DFT results

clean β-Si$_3$N$_4$(10$\bar{1}$0) surface, surface Si atom (bonded to 3 N, and to O of the adsorbate; 0.3 Å above the adsorbate-free surface's top heavy atom; one of 2 alike) beside reacted acetic acid (split into C2H3O2 (on Si) and H (on N)), surface coverage 0.76 nm⁻² by r2SCAN+rVV10 (remark: other products may be lower) => length of the shortest silicon–nitrogen bond 1.67 Å, distance from Si to its farthest bonded N neighbor 1.70 Å, r(Si_surf–O_ads) 1.77 Å